Computed values

Mg2C3 (space group Pnnm) by r2SCAN meta-GGA → heat of formation 0.06 eV atom⁻¹ [lab value: formation enthalpy = 79.5 kJ/mol (298 K)]
hexagonal Li₈GeO₆ (space group P6₃cm) by r2SCAN meta-GGA → Fröhlich polaron constant α of conduction electrons 2.32, stabilisation energy of the electron polaron 194 meV, conduction-band polaron mass 0.99 m_0, α_h 7.49, average longitudinal optical (LO) phonon energy 81 meV
AgCrTeO6 (space group Cc) by r2SCAN and HSE06 → stiffness matrix element C11 273 GPa, stiffness matrix element C12 118 GPa, stiffness matrix element C13 56.0 GPa, stiffness matrix element C22 242 GPa, stiffness matrix element C23 49.0 GPa, stiffness matrix element C33 111 GPa
Cu2HgSiSe4 (space group Pmn21) by r2SCAN + spin-orbit coupling (remark: The undoped crystal's own electrons and holes change the coefficient by 10 μV/K or more up to 10¹⁹ per cm³ at 600 K and up to 10²⁰ at 900 K, and the second set's often at heavier doping and lower temperature too. Those values, of which some even have their sign reversed, hang on the gap, and on giving electrons and holes the same relaxation time. r2SCAN usually makes a gap too narrow. HSE06 gives these bands a gap of 1.01 eV) → thermoelectric power of the undoped crystal at room temperature with density-of-states scattering -458 μV/K, thermoelectric power of the undoped crystal at 600 K with density-of-states scattering -215 μV/K, thermoelectric power of the undoped crystal at 900 K with density-of-states scattering -139 μV/K